{"formula": "CoAl7", "sg": "P-6m2", "xc": "DFT (r2SCAN)", "density of states within about 0.4 eV of the Fermi level [states/eV per atom]": 0.415, "spin polarisation near the Fermi level [%]": -12.28, "largest spin moment on one atom [μB]": 0.951}
{"formula": "CdZnSSe", "sg": "Cm", "case": "neutral zinc self-interstitial (Zn(i)), 36-atom cell, from the pure elements", "xc": "PBE+D3", "remark": "doubtful: it includes the strain energy of another functional's geometry", "defect formation energy [eV]": 2.0}
{"formula": "Sn2GeSSe5", "case": "2D form", "xc": "DFT (r2SCAN)", "remark": "doubtful", "electron affinity [eV]": 5.5}
{"formula": "Sb2SSeTe", "case": "neutral vacant selenium site (Va(Se)) in a sheet, 35-atom cell", "xc": "DFT (PBE)", "theoretical widest gap near the Fermi level [eV]": 0.460, "theoretical gap between filled and empty levels [eV]": 0.168}